ScPdAl (Pnma) was studied in DFT-r2SCAN, where its volume-specific absorption cross-section σ_abs/V of a small sphere in H₂O (400–700 nm) equals 20 μm²/μm³ and its volume-specific absorption cross-section σ_abs/V of a small sphere in H₂O (700–1350 nm) equals 5.0 μm²/μm³.
TaW₈ (I4/mmm) was studied in DFT-r2SCAN, where its volume-specific absorption cross-section σ_abs/V of a small sphere in H₂O (400–700 nm) equals 11 μm²/μm³ and its volume-specific absorption cross-section σ_abs/V of a small sphere in H₂O (700–1350 nm) equals 4.7 μm²/μm³.
Sr₂PtGa₃Al₄ (P4̄m2) was studied in DFT-r2SCAN, where its volume-specific absorption cross-section σ_abs/V of a small sphere in H₂O (400–700 nm) equals 12 μm²/μm³ and its volume-specific absorption cross-section σ_abs/V of a small sphere in H₂O (700–1350 nm) equals 6.7 μm²/μm³.
Mg₃RhAg₂In₃ (P6̄2m) was studied in DFT-r2SCAN, where its volume-specific absorption cross-section σ_abs/V of a small sphere in H₂O (400–700 nm) equals 13 μm²/μm³ and its volume-specific absorption cross-section σ_abs/V of a small sphere in H₂O (700–1350 nm) equals 4.3 μm²/μm³.
Within DFT-r2SCAN, Rh₂IrPt (R3̄m) is found to have a volume-specific absorption cross-section σ_abs/V of a small sphere in H₂O (400–700 nm) of 7.2 μm²/μm³ and a volume-specific absorption cross-section σ_abs/V of a small sphere in H₂O (700–1350 nm) of 1.4 μm²/μm³.
Within DFT-r2SCAN, TiAg₂Zn₄ (Cmmm) is found to have a volume-specific absorption cross-section σ_abs/V of a small sphere in H₂O (400–700 nm) of 10 μm²/μm³ and a volume-specific absorption cross-section σ_abs/V of a small sphere in H₂O (700–1350 nm) of 4.2 μm²/μm³.
Within DFT-r2SCAN, Zr2V3Mn (R-3m) is found to have a volume-specific absorption cross-section σ_abs/V of a small sphere in H₂O (400–700 nm) of 13 μm²/μm³ and a volume-specific absorption cross-section σ_abs/V of a small sphere in H₂O (700–1350 nm) of 3.4 μm²/μm³.
Within DFT-r2SCAN, Sc₆Ge₂Te₃S (C2/m) is found to have a volume-specific absorption cross-section σ_abs/V of a small sphere in H₂O (400–700 nm) of 15 μm²/μm³ and a volume-specific absorption cross-section σ_abs/V of a small sphere in H₂O (700–1350 nm) of 5.8 μm²/μm³.
Within DFT-r2SCAN, MgAu5Zn2 (Fmm2) is found to have a volume-specific absorption cross-section σ_abs/V of a small sphere in H₂O (400–700 nm) of 22 μm²/μm³ and a volume-specific absorption cross-section σ_abs/V of a small sphere in H₂O (700–1350 nm) of 1.7 μm²/μm³.
NdNi2As2 (I4/mmm) was studied in DFT-r2SCAN, where its volume-specific absorption cross-section σ_abs/V of a small sphere in H₂O (400–700 nm) equals 20 μm²/μm³ and its volume-specific absorption cross-section σ_abs/V of a small sphere in H₂O (700–1350 nm) equals 5.7 μm²/μm³.
Zr₅Pd (P4/mmm) was studied in DFT-r2SCAN, where its volume-specific absorption cross-section σ_abs/V of a small sphere in H₂O (400–700 nm) equals 16 μm²/μm³ and its volume-specific absorption cross-section σ_abs/V of a small sphere in H₂O (700–1350 nm) equals 4.3 μm²/μm³.
Within DFT-r2SCAN, Sc3Hf2TiN6 (C2/m) is found to have a volume-specific absorption cross-section σ_abs/V of a small sphere in H₂O (400–700 nm) of 37 μm²/μm³ and a volume-specific absorption cross-section σ_abs/V of a small sphere in H₂O (700–1350 nm) of 6.7 μm²/μm³.
Pd₄SnSb (C2/m) was studied in DFT-r2SCAN, where its volume-specific absorption cross-section σ_abs/V of a small sphere in H₂O (400–700 nm) equals 21 μm²/μm³ and its volume-specific absorption cross-section σ_abs/V of a small sphere in H₂O (700–1350 nm) equals 5.7 μm²/μm³.
Within r2SCAN+rVV10, Y₅PTe₄ (I4/mmm) is found to have a volume-specific absorption cross-section σ_abs/V of a small sphere in H₂O (400–700 nm) of 13 μm²/μm³ and a volume-specific absorption cross-section σ_abs/V of a small sphere in H₂O (700–1350 nm) of 17 μm²/μm³.
Within DFT-r2SCAN, Ba₃Au₂Sn₄ (C2/m) is found to have a volume-specific absorption cross-section σ_abs/V of a small sphere in H₂O (400–700 nm) of 15 μm²/μm³ and a volume-specific absorption cross-section σ_abs/V of a small sphere in H₂O (700–1350 nm) of 5.9 μm²/μm³.
ScAg3Au12 (P4/mmm) was studied in DFT-r2SCAN, where its volume-specific absorption cross-section σ_abs/V of a small sphere in H₂O (400–700 nm) equals 28 μm²/μm³ and its volume-specific absorption cross-section σ_abs/V of a small sphere in H₂O (700–1350 nm) equals 2.3 μm²/μm³.
LaNi₃Pt₂ (P6/mmm) was studied in DFT-r2SCAN, where its volume-specific absorption cross-section σ_abs/V of a small sphere in H₂O (400–700 nm) equals 16 μm²/μm³ and its volume-specific absorption cross-section σ_abs/V of a small sphere in H₂O (700–1350 nm) equals 4.0 μm²/μm³.
Y₃Ni₆Si₂ (Im3̄m) was studied in DFT-r2SCAN, where its volume-specific absorption cross-section σ_abs/V of a small sphere in H₂O (400–700 nm) equals 18 μm²/μm³ and its volume-specific absorption cross-section σ_abs/V of a small sphere in H₂O (700–1350 nm) equals 3.5 μm²/μm³.
Within DFT-r2SCAN, Ti₂Rh₂In (P4/mbm) is found to have a volume-specific absorption cross-section σ_abs/V of a small sphere in H₂O (400–700 nm) of 11 μm²/μm³ and a volume-specific absorption cross-section σ_abs/V of a small sphere in H₂O (700–1350 nm) of 4.3 μm²/μm³.
Within r2SCAN+rVV10, Sc5SnTe5 (C2/m) is found to have a volume-specific absorption cross-section σ_abs/V of a small sphere in H₂O (400–700 nm) of 13 μm²/μm³ and a volume-specific absorption cross-section σ_abs/V of a small sphere in H₂O (700–1350 nm) of 5.3 μm²/μm³.
Within DFT-r2SCAN, Ru2RhPt (P4mm) is found to have a volume-specific absorption cross-section σ_abs/V of a small sphere in H₂O (400–700 nm) of 6.6 μm²/μm³ and a volume-specific absorption cross-section σ_abs/V of a small sphere in H₂O (700–1350 nm) of 1.5 μm²/μm³.
Within DFT-r2SCAN, MgCuGe (I4/mmm) is found to have a volume-specific absorption cross-section σ_abs/V of a small sphere in H₂O (400–700 nm) of 21 μm²/μm³ and a volume-specific absorption cross-section σ_abs/V of a small sphere in H₂O (700–1350 nm) of 5.3 μm²/μm³.
Y₅Ga₂Sn₂ (Cmce) was studied in DFT-r2SCAN, where its volume-specific absorption cross-section σ_abs/V of a small sphere in H₂O (400–700 nm) equals 21 μm²/μm³ and its volume-specific absorption cross-section σ_abs/V of a small sphere in H₂O (700–1350 nm) equals 6.0 μm²/μm³.
Ni₅Ir₃ (P4/mmm) was studied in DFT-r2SCAN, where its volume-specific absorption cross-section σ_abs/V of a small sphere in H₂O (400–700 nm) equals 9.6 μm²/μm³ and its volume-specific absorption cross-section σ_abs/V of a small sphere in H₂O (700–1350 nm) equals 2.2 μm²/μm³.